First-principles data

| Compound | Theory | VBO (GaN relative to HgCdTe₂) [eV] | CBO (GaN relative to HgCdTe₂) [eV] |
|---|---|---|---|
| cubic GaN(100)/HgCdTe₂(001) [zincblende (100)] interface | r²SCAN+rVV10 with HSE06 band edges | -1.60 | 0.97 |